DFT results

At the PBEsol level, MoNBr (Cmmm) (at 6 GPa) shows an electronic density of states near the Fermi level (within about 0.2 eV) of 0.725 states/eV per atom.

According to PBE, TiNbO4 (Cmmm) has an electronic density of states near the Fermi level (within about 0.2 eV) of 0.572 states/eV per atom.

According to rev-vdW-DF2, ZrPdSe4 (P2/m) (on the lattice of ZrPdTe4) (remark: doubtful) has an electronic density of states near the Fermi level (within about 0.2 eV) of 0.281 states/eV per atom.

According to vdW-DF-cx, ZrTiS2Se2 (P-3m1) has an electronic density of states near the Fermi level (within about 0.2 eV) of 0.172 states/eV per atom.

According to revTPSS, distrontium cuprate (Immm) has an electronic density of states near the Fermi level (within about 0.2 eV) of 0.118 states/eV per atom.

At the AM05 level, WMo2 (P-3m1) (+1.2% biaxial strain in the (0001) plane) shows an electronic density of states near the Fermi level (within about 0.2 eV) of 0.571 states/eV per atom and a mean Fermi velocity ⟨v_F⟩ of 7.262 10⁵ m/s.

At the PBEsol+SOC level, GaGe (I-4m2) (on the lattice of SnGe) shows an electronic density of states near the Fermi level (within about 0.2 eV) of 0.589 states/eV per atom.

At the r2SCAN level, HfMoN2 (P-3m1) (+1.6% biaxial strain in the (10-10) plane, other dimensions held) (remark: doubtful: the k-mesh, or the interpolation on it, may be too coarse) shows an electronic density of states near the Fermi level (within about 0.2 eV) of 0.276 states/eV per atom and a mean Fermi velocity ⟨v_F⟩ of 3.487 10⁵ m/s.

At the TPSS level, Ti3HfSi4 (Pmmm) shows an electronic density of states near the Fermi level (within about 0.2 eV) of 0.543 states/eV per atom.

At the PBEsol level, Zr2VRu3Si3 (Amm2) (-3% uniaxial strain along [100]) shows an electronic density of states near the Fermi level (within about 0.2 eV) of 0.744 states/eV per atom, a spin polarization near the Fermi level of 3.17 %, a strain energy of 6.354 meV per atom and an axial stress under uniaxial loading (tensile positive) of -4.422 GPa.

According to r2SCAN, CdCo3O4 (P3m1) (remark: doubtful) has an electronic density of states near the Fermi level (within about 0.2 eV) of 0.131 states/eV per atom and a spin polarization near the Fermi level of -83.83 %.

According to optB88-vdW, Co3NiSi4 (R3) has an electronic density of states near the Fermi level (within about 0.2 eV) of 0.387 states/eV per atom.

At the vdW-DF-C09 level, Ti3Fe3Sn2 (P-6m2) (on the lattice of Mn3Fe3Sn2) shows an electronic density of states near the Fermi level (within about 0.2 eV) of 1.168 states/eV per atom, a spin polarization near the Fermi level of -8.27 % and a max. atomic spin moment m_s of 1.263 μ_B.

According to LDA, Fe2CoNi (Pmmm) (-2% biaxial strain in the (001) plane) has an electronic density of states near the Fermi level (within about 0.2 eV) of 1.620 states/eV per atom, a mean Fermi velocity ⟨v_F⟩ of 2.052 10⁵ m/s, a spin polarization near the Fermi level of 29.42 %, a max. atomic spin moment m_s of 1.576 μ_B and an average in-plane stress (tensile positive) of -11.52 GPa.

At the RPBE level, Ge3Si2C3 (P3m1) shows an electronic density of states near the Fermi level (within about 0.2 eV) of 0.117 states/eV per atom.

According to optB88-vdW, MoGe (P6/mmm) has an electronic density of states near the Fermi level (within about 0.2 eV) of 0.628 states/eV per atom.

According to LDA, ZrTiSi2 (Pmn2_1) (+2.4% biaxial strain in the (001) plane, other dimensions held) has an electronic density of states near the Fermi level (within about 0.2 eV) of 0.312 states/eV per atom.

At the PBEsol level, Bi3N5 (Imm2) shows an electronic density of states near the Fermi level (within about 0.2 eV) of 0.319 states/eV per atom.

According to PBEsol, ZrNbO4 (R-3m) (-1.5% uniaxial strain along [11-20]) has an electronic density of states near the Fermi level (within about 0.2 eV) of 0.918 states/eV per atom, a strain energy of 1.247 meV per atom and an axial stress under uniaxial loading (tensile positive) of -2.204 GPa.

According to WC, CuAu-type MgIn has an electronic density of states near the Fermi level (within about 0.2 eV) of 0.397 states/eV per atom and a mean Fermi velocity ⟨v_F⟩ of 12.81 10⁵ m/s.

At the PBE level, Si2GeSn (Pmma) (-0.8% uniaxial strain along [100]) shows an electronic density of states near the Fermi level (within about 0.2 eV) of 0.121 states/eV per atom, a strain energy of 0.386 meV per atom and an axial stress under uniaxial loading (tensile positive) of -0.545 GPa.

At the PBEsol level, TiZrC2 (R-3m) shows an electronic density of states near the Fermi level (within about 0.2 eV) of 0.157 states/eV per atom and a mean Fermi velocity ⟨v_F⟩ of 5.447 10⁵ m/s.

At the LAK level, cubic vanadium mononitride shows an electronic density of states near the Fermi level (within about 0.2 eV) of 0.839 states/eV per atom and a mean Fermi velocity ⟨v_F⟩ of 4.204 10⁵ m/s.

According to PBE, Zr2TiNiSi4 (Pm) (-3% uniaxial strain along [010]) has an electronic density of states near the Fermi level (within about 0.2 eV) of 0.536 states/eV per atom, a strain energy of 7.508 meV per atom and an axial stress under uniaxial loading (tensile positive) of -5.049 GPa.